Computed values

With RPBE on rescaled r²SCAN geometries, we obtain for the boron interstitial (B_i) in IrO2 in P42/mnm, tetragonal (lowest-energy site, B coordinated by 4 O, B from B2H6 with H2 released) (remark: not checked against measurements) a solution energy E_sol excluding zero-point energy of 0.00 eV and an energy of solution corrected for zero-point vibrations using r2SCAN frequencies of -0.29 eV.

Calculations on gold incorporated on the vanadium sublattice (Au_V) in NV in P-6m2, hexagonal with PBEsol on r²SCAN geometries (remark: not checked against measurements) yield a heat of solution of gold (references: bulk Au and bulk V) of 7.47 eV.

Calculations on iridium incorporated on the hafnium sublattice (Ir_Hf) in CHf in Fm-3m, cubic (rich limits from the elemental reference phases or the onset of spontaneous vacancy formation, neglecting secondary compound phases) with r²SCAN (remark: not checked against measurements) yield a dissolution energy of Ir from bulk Ir (Hf-rich) of 3.82 eV and a dissolution energy of Ir from bulk Ir (C-rich) of 2.38 eV.

Calculations on rhodium incorporated on the niobium sublattice (Rh_Nb) in NNb in P-6m2, hexagonal with RPBE on r²SCAN geometries (remark: not checked against measurements) yield a heat of solution of rhodium (references: bulk Rh and bulk Nb) of 3.48 eV.

With r²SCAN+rVV10 on rescaled r²SCAN geometries, we obtain for phosphorus trapped by the hafnium vacancy in HfN in Fm-3m, cubic (P adjacent to 1 N, relative to the defect-free crystal and gas-phase P2, pure Hf as reservoir for the removed Hf) (remark: not checked against measurements) a solution energy E_sol excluding zero-point energy of 4.14 eV and an energy of solution corrected for zero-point vibrations using r2SCAN frequencies of 4.18 eV.

Calculations on Rh on Ta's site in Ta5N6 in P63/mcm (the lowest of the inequivalent sites) with PBEsol on r²SCAN geometries (remark: not checked against measurements) yield a heat of solution of rhodium (references: bulk Rh and bulk Ta) of 3.68 eV.

With RPBE on r²SCAN geometries, we obtain for interstitial Mg in amorphous Ti42C17N41 (geometry-optimized from the largest cavities, site average) (remark: not checked against measurements; a learned potential made the glass) an incorporation energy with respect to bulk Mg of -0.41 eV.

Calculations on tungsten incorporated on the silicon sublattice (W_Si) in Si2Zr in Cmcm, orthorhombic (most stable of the symmetry-inequivalent sites) with optB86b-vdW on r²SCAN geometries (remark: not checked against measurements) yield a heat of solution of tungsten (references: bulk W and bulk Si) of 2.41 eV.